First-principles data

[r2SCAN+rVV10 with HSE06 band edges] Pm-3m PrCd(100) on Fm-3m NaCl(100) (remark: this method failed a lab check: a barrier's change between two metals on one substrate; 4f levels left out): Schottky barrier height for electrons = 0.720 eV, Schottky barrier height for holes = 5.97 eV
[r2SCAN+rVV10 with HSE06 band edges] copper(111) contact to tantalum borate (110) (remark: this method failed a lab check: a barrier's change between two metals on one substrate): Schottky barrier height for electrons = 1.10 eV, Schottky barrier height for holes = 4.19 eV
[r2SCAN+rVV10 with HSE06 band edges] nickel diantimonide (110) contact to potassium telluride (110) (remark: this method failed a lab check: a barrier's change between two metals on one substrate): Schottky barrier height for electrons = 1.11 eV, Schottky barrier height for holes = 1.67 eV
[r2SCAN+rVV10 with HSE06 band edges] Ru5Si3(010) contact to indium monosulfide (100) (remark: this method failed a lab check: a barrier's change between two metals on one substrate): Schottky barrier height for electrons = 0.132 eV, Schottky barrier height for holes = 1.76 eV
[r2SCAN+rVV10 with HSE06 band edges] P63/mmc Ru(10-10) on I4/mmm BaO2(001) (remark: this method failed a lab check: a barrier's change between two metals on one substrate): Schottky barrier height for electrons = 3.04 eV, Schottky barrier height for holes = 0.815 eV
[r2SCAN with HSE06 band edges] Zr5Si3 on a cadmium selenide (000-1) substrate (remark: this method failed a lab check: a barrier's change between two contacts on one III–V crystal; this method failed a lab check: a barrier's change between two nitrides or other such compounds on Si or Ge): Schottky barrier height for electrons = 0.339 eV, Schottky barrier height for holes = 1.08 eV
[r2SCAN with HSE06 band edges] Ti5Ge3 on an indium arsenide (100) substrate (remark: this method failed a lab check: a barrier's change between two contacts on one III–V crystal; this method failed a lab check: a barrier's change between two nitrides or other such compounds on Si or Ge): Schottky barrier height for electrons = -0.249 eV, Schottky barrier height for holes = 0.498 eV
[r2SCAN with HSE06 band edges] ruthenium on a cadmium selenide (0001) substrate (remark: this method failed a lab check: a barrier's change between two contacts on one III–V crystal; this method failed a lab check: a barrier's change between two nitrides or other such compounds on Si or Ge): Schottky barrier height for electrons = -0.531 eV, Schottky barrier height for holes = 1.95 eV
[r2SCAN+rVV10 with HSE06 band edges] tantalum hemicarbide (01-11) contact to barium stannate (100) (remark: this method failed a lab check: a barrier's change between two metals on one substrate): Schottky barrier height for electrons = -1.09 eV, Schottky barrier height for holes = 3.67 eV
[r2SCAN+rVV10 with HSE06 band edges] NbPd3(112) contact to tin dioxide (100), lattice match 2 (remark: this method failed a lab check: a barrier's change between two metals on one substrate): Schottky barrier height for electrons = 0.0369 eV, Schottky barrier height for holes = 2.82 eV
[r2SCAN+rVV10 with HSE06 band edges] AuSn4(010) contact to strontium sulfide (100) (remark: this method failed a lab check: a barrier's change between two metals on one substrate): Schottky barrier height for electrons = 1.57 eV, Schottky barrier height for holes = 1.84 eV
[r2SCAN+rVV10 with HSE06 band edges] R-3m PtCoO2(01-12) on P63mc GaN(0001)B, fit 2 (remark: this method failed a lab check: a barrier's change between two metals on one substrate): Schottky barrier height for electrons = 1.75 eV, Schottky barrier height for holes = 1.45 eV
[r2SCAN+rVV10 with HSE06 band edges] NbRu(110) contact to indium fluoride (0001) (remark: this method failed a lab check: a barrier's change between two metals on one substrate): Schottky barrier height for electrons = 0.651 eV, Schottky barrier height for holes = 5.79 eV
[r2SCAN+rVV10 with HSE06 band edges] R-3m PdCoO2(01-12) on P63mc ZnO(10-10) (remark: this method failed a lab check: a barrier's change between two metals on one substrate): Schottky barrier height for electrons = 0.528 eV, Schottky barrier height for holes = 1.99 eV
[r2SCAN with HSE06 band edges] Pt2Ge on InAlP2(001) (remark: this method failed a lab check: a barrier's change between two contacts on one III–V crystal; this method failed a lab check: a barrier's change between two nitrides or other such compounds on Si or Ge): Schottky barrier height for electrons = 0.937 eV, Schottky barrier height for holes = 1.30 eV
[r2SCAN with HSE06 band edges] gold on an indium arsenide (100) substrate (remark: this method failed a lab check: a barrier's change between two contacts on one III–V crystal; this method failed a lab check: a barrier's change between two nitrides or other such compounds on Si or Ge): Schottky barrier height for electrons = -0.329 eV, Schottky barrier height for holes = 0.579 eV; vs measured: Au on InAs: Schottky barrier for holes = 0.47 eV (interface Fermi level above valence band maximum)
[r2SCAN+rVV10 with HSE06 band edges] cubic tantalum nitride (100) contact to beryllium oxide (10-10) (remark: this method failed a lab check: a barrier's change between two metals on one substrate): Schottky barrier height for electrons = 4.37 eV, Schottky barrier height for holes = 5.23 eV
[r2SCAN with HSE06 band edges] PdCoO2 on an InGaP2(001) substrate (remark: this method failed a lab check: a barrier's change between two contacts on one III–V crystal; this method failed a lab check: a barrier's change between two nitrides or other such compounds on Si or Ge): Schottky barrier height for electrons = 0.176 eV, Schottky barrier height for holes = 1.56 eV
[r2SCAN+rVV10 with HSE06 band edges] Co2FeAl(110) contact to magnesium orthogermanate (110) (remark: this method failed a lab check: a barrier's change between two metals on one substrate): Schottky barrier height for electrons = 1.85 eV, Schottky barrier height for holes = 3.40 eV
[r2SCAN+rVV10 with HSE06 band edges] monolayer ZrSe3 on Pt(111) (remark: the sheet didn't stay whole; this method failed a lab check: a barrier's change between two contacts, against spectra): Schottky barrier height for electrons = 0.337 eV, Schottky barrier height for holes = 0.887 eV
[r2SCAN with HSE06 band edges] Nb on ZnS(110) (remark: this method failed a lab check: a barrier's change between two contacts on one III–V crystal; this method failed a lab check: a barrier's change between two nitrides or other such compounds on Si or Ge): Schottky barrier height for electrons = 1.11 eV, Schottky barrier height for holes = 2.25 eV
[r2SCAN+rVV10 with HSE06 band edges] MoSSe monolayer (Se side down) on a cobalt(10-10) electrode (remark: this method failed a lab check: a barrier's change between two contacts, against spectra): Schottky barrier height for electrons = 0.795 eV, Schottky barrier height for holes = 1.15 eV
[r2SCAN with HSE06 band edges] Gd3Si5 on a cadmium selenide (10-10) substrate (remark: this method failed a lab check: a barrier's change between two contacts on one III–V crystal; this method failed a lab check: a barrier's change between two nitrides or other such compounds on Si or Ge; 4f levels left out): Schottky barrier height for electrons = -0.323 eV, Schottky barrier height for holes = 1.74 eV
[r2SCAN with HSE06 band edges] Er3Si5 on GaP(110) (remark: this method failed a lab check: a barrier's change between two contacts on one III–V crystal; this method failed a lab check: a barrier's change between two nitrides or other such compounds on Si or Ge; 4f levels left out): Schottky barrier height for electrons = 1.12 eV, Schottky barrier height for holes = 1.12 eV